Q: What does rev-vdW-DF2 give for the reaction NiH(tmeda)Cl* → Ni(tmeda)Cl* + H* on Ni(111) (tmeda: tetramethylethylenediamine)?
A: The r(Ni···H) of the scissile bond in the transition structure is 2.03 angstrom, the magnitude of the TS imaginary frequency with the slab atoms held fixed is 493 1/cm, the net charge on the adsorbate at the saddle point (Bader partitioning) is -0.04 e and the ZPE(TS) − ZPE(reactant state) is -0.01 eV.